DFT results

ZnPd2Cu (Fm-3m), on the lattice of MgPd2Cu; TPSS; DOS within ~0.2 eV of E_F 0.179 states/eV per atom; mean Fermi speed 9.354 10⁵ m/s
Se4Sn2Te2Zr (P3m1), +1.5% biaxial strain in the (0001) plane; rVV10; DOS within ~0.2 eV of E_F 0.232 states/eV per atom; E_strained − E_unstrained 3.245 meV per atom; mean in-plane normal stress in the tension-positive convention 1.195 GPa